DFT results

r²SCAN+rVV10 gives amorphous In32Ga8O60 (remark: a learned potential made the glass) a density of 6.621 g/cm³, a Young's modulus of 106.297 GPa, a mean coordination of the cations of 5.450, a mean bond length of 2.117 Å and a formation energy of -1.825 eV/atom.

r²SCAN+rVV10 predicts that amorphous germanium-silicon-arsenic-tellurium (12 at.% Ge, 26 at.% Si, 14 at.% As and 48 at.% Te) (remark: a learned potential made the glass; this method failed its lab check; its conductivities tend to be low) has a Allen-Feldman thermal conductivity at 300 K of 0.131 W/(m K) and a thermal diffusivity at 300 K of 0.109 mm²/s.